Computed values

| formula | space group | case | functional | result |
|---|---|---|---|---|
| Pr2MoO6 | I41/acd | temperature: 1600 | PET-OMat corrected by r²SCAN, by classical dynamics at 300 K | linear expansion coefficient α at room temperature from MD with a DFT-corrected force field 11.7 ×10⁻⁶ K⁻¹ |
| Mg2FeMoO6 | R3 | - | r²SCAN+U | calculated E_gap 0.82 eV |
| natisite-type Li₂TiSiO₅ | - | gap: G0W0 | the Bethe-Salpeter equation (on r²SCAN's bands) | BSE-calculated electron–hole binding energy of the lowest-lying spin-singlet exciton 1.690 eV; energy of the first bright exciton relative to the lowest singlet exciton 497 meV; offset above S1 of the lowest singlet exciton that is not optically dark 497 meV; total oscillator strength f_tot of the first bright exciton 1.50 per nm³; lowest bright exciton oscillator strength for optimally polarised light 2.3 per nm³; energy of the lowest singlet exciton relative to the lowest triplet 337.8 meV |
| Bi₆Mg₃Te₂Br₈ | P-1, triclinic | - | r²SCAN+rVV10 | atomic volume 31.6 Å³ per atom |
| intermetallic Y₄Ir₇Ga₆ | Im-3m, cubic | - | PBE | bulk modulus B 145 GPa |
| Cs3Ni2AsO2(AsO4)2 | P1 | - | r²SCAN+U | formation energy -1.66 eV atom⁻¹ |
| Mn₂Mo₂O₉ (manganese molybdenum oxide) | R-3, rhombohedral | - | r²SCAN+U | formation energy -1.86 eV atom⁻¹ |
| TlFeCl6 | R-3 | - | r²SCAN+U+rVV10 | formation energy -0.90 eV atom⁻¹ |